First-principles data

PET-OMat-S (machine-learned potential) gives the (110) facet of MoRh (P4/mmm, No. 123) (film 9.6 angstroms in thickness) a specific surface energy of 2.7 J/m^2.
PBEsol gives the (110) facet of CaLa2Zn (P4mm, No. 99) (film 5.2 angstroms in thickness) a specific surface energy of 0.7 J/m^2.
MACE-MPA-0 (machine-learned potential) predicts that the (0001) facet of Ni3Au2In2 (R-3m, No. 166) (film 6.7 angstroms in thickness) has a specific surface energy of 1.1 J/m^2.
r2SCAN predicts that the (001) surface of Nb4O5 (P42/nmc) (4.8 Å film) has a specific surface energy of 2.2 J/m^2.
PET-OMAD-S (machine-learned potential) predicts that the (100) surface of Ba6Au2Al (Fmmm) (5.7 Å film) has a specific surface energy of 0.3 J/m^2.
r2SCAN predicts that the (101) surface of Mn2FeAl3 (P4/mmm) (5.4 Å film) (remark: doubtful: it includes the strain energy of another functional's geometry) has a specific surface energy of 1.8 J/m^2.
HSE06 predicts that the (311) surface of Ni3In (Pm-3m) (4.4 Å film) (remark: doubtful: it includes the strain energy of another functional's geometry) has a specific surface energy of 1.3 J/m^2.
PBEsol+SOC gives the (110) facet of Rh3CoGa4 (P4/mmm, No. 123) (film 4.2 angstroms in thickness) (remark: doubtful: it includes the strain energy of another functional's geometry) a specific surface energy of 1.8 J/m^2.
HISS+SOC gives the (100) facet of CsHO (Pnma, No. 62) (film 11.0 angstroms in thickness) (remark: doubtful: it includes the strain energy of another functional's geometry) a specific surface energy of 0.2 J/m^2.
optPBE-vdW gives the (010) surface of Pb5SSe2Te2 (C2/m) (8.8 Å film) (remark: doubtful: it includes the strain energy of another functional's geometry) a specific surface energy of 0.4 J/m^2.
r2SCAN+D3(BJ)+SOC gives the (010) surface of BaPtAuBiSb (P21/m) (9.6 Å film) (remark: doubtful: it includes the strain energy of another functional's geometry) a specific surface energy of 0.8 J/m^2.
r2SCAN+rVV10 gives the (10-10) facet of AuNiBi2 (P-3m1, No. 164) (film 3.8 angstroms in thickness) a specific surface energy of 0.6 J/m^2.
HSE06 gives the (100) facet of Ba3MgGe2 (Ibam, No. 72) (film 11.5 angstroms in thickness) (remark: doubtful: it includes the strain energy of another functional's geometry) a specific surface energy of 0.7 J/m^2.
r2SCAN predicts that the (010) facet of TlNi3O6 (C2/m, No. 12) (film 4.2 angstroms in thickness) has a specific surface energy of 1.3 J/m^2.
r2SCAN predicts that the (10-10) facet of LaScNi2Ga2 (P-3m1, No. 164) (film 7.4 angstroms in thickness) (remark: doubtful: the cells may differ in a second way, such as a distortion that only some of them made, so their differences needn't come from the stated change) has a specific surface energy of 1.2 J/m^2.
r2SCAN predicts that the (001) facet of Nb2Sn3 (Cmce, No. 64) (film 7.1 angstroms in thickness) has a specific surface energy of 1.4 J/m^2.
PBEsol predicts that the (100) surface of CdHg2S3 (Imm2) (10.4 Å film) has a specific surface energy of 0.3 J/m^2.
PBEsol predicts that the (010) facet of IrAl3 (Cmcm, No. 63) (film 9.5 angstroms in thickness) has a specific surface energy of 1.6 J/m^2.
HSE06 gives the (0001) facet of PtCu3 (P6_3/mmc, No. 194) (film 10.6 angstroms in thickness) (remark: doubtful: it includes the strain energy of another functional's geometry) a specific surface energy of 1.4 J/m^2.
PBEsol gives the (100) facet of NbNi2Al5 (I4/mmm, No. 139) (film 9.8 angstroms in thickness) a specific surface energy of 1.9 J/m^2.
HSE06 predicts that the (100) surface of TaIr2Cu (I4/mmm) (5.9 Å film) (remark: doubtful: it includes the strain energy of another functional's geometry) has a specific surface energy of 3.1 J/m^2.
PBEsol predicts that the (010) surface of ScZr5N6 (C2/m) (4.8 Å film) has a specific surface energy of 3.2 J/m^2.
HSE06 predicts that the (0001) facet of Co (P6/mmm, No. 191) (film 10.4 angstroms in thickness) (remark: doubtful: it includes the strain energy of another functional's geometry) has a specific surface energy of 1.1 J/m^2. Experimentally, Co (phase not stated) has a mean surface energy of 2.282 J/m² (high temperature, printed temperature unit doubtful).
MACE-MPA-0 (machine-learned potential) predicts that the (11-20) surface of Tl3AsSe3 (R3m) (14.7 Å film) has a specific surface energy of 0.2 J/m^2.
r2SCAN predicts that the (100) facet of In4GaNAs4 (I-4, No. 82) (film 18.2 angstroms in thickness) has a specific surface energy of 1.0 J/m^2.
GAM gives the (100) surface of Nb5In2 (C2/m) (14.9 Å film) (remark: doubtful: it includes the strain energy of another functional's geometry) a specific surface energy of 2.4 J/m^2.
HSE06 gives the (100) facet of SnSeTe (C2/m, No. 12) (film 11.6 angstroms in thickness) (remark: doubtful: it includes the strain energy of another functional's geometry) a specific surface energy of -0.1 J/m^2.
PBEsol predicts that the (110) facet of ZrTi4Co (P4/mmm, No. 123) (film 8.3 angstroms in thickness) has a specific surface energy of 1.9 J/m^2.
SCAN+rVV10 predicts that the (010) facet of ordered PbSe0.6Te0.4 (Immm, No. 71) (film 12.5 angstroms in thickness) (remark: doubtful: it includes the strain energy of another functional's geometry) has a specific surface energy of 0.3 J/m^2.
r2SCAN+SOC gives the (110) facet of La2RhSn4 (Amm2, No. 38) (film 8.1 angstroms in thickness) (remark: doubtful: it includes the strain energy of another functional's geometry) a specific surface energy of 1.0 J/m^2.
PBEsol predicts that the (101) facet of TaAl6 (I4/mmm, No. 139) (film 8.4 angstroms in thickness) has a specific surface energy of 1.5 J/m^2.
HSE06 gives the (10-11) facet of HfCu2 (P6/mmm, No. 191) (film 15.6 angstroms in thickness) (remark: doubtful: it includes the strain energy of another functional's geometry) a specific surface energy of 1.7 J/m^2.